Crystal; Symmetry; Case; Method; Remark; Result
monoclinic In5GaN6; Cm; -; SevenNet-l3i5 (machine-learned potential); -; lowest optical phonon at the zone centre (negative if imaginary) 86.92 cm⁻¹
tetragonal InGaTe2; I4/mcm; +1.6% uniaxial strain along [001]; PET-OMAD-S (machine-learned potential); without LO-TO splitting; top optical phonon 209 cm-1